Simulation summary

crystal, case, functional, remark, "⟨ICOHP⟩ before modification (intact back bonds to Ni and Si, surface Si receiving 1 added I) [eV]", bond-averaged ICOHP after surface treatment for the surviving backbonds to Ni and Si of a surface Si atom with 1 newly attached I [eV]
"initially bare NiSi(010), in the setting Pnma, whose b is the shortest axis, after adsorbing 7.1 I per nm²", 1.13 nm² cell, r²SCAN+rVV10, "a rebuilt layer, which a real surface needn't reach; from a provisional projection; the starting surface has a lower form", -2.25, -2.16